[optPBE-vdW] tetragonal Sr2ZrAu3Sb4 [P-4m2] (remark: without LO-TO splitting): highest zone-center phonon = 191 cm⁻¹
[rev-vdW-DF2] trigonal InScN2 [P-3m1] (remark: without LO-TO splitting): highest zone-center phonon = 550 cm⁻¹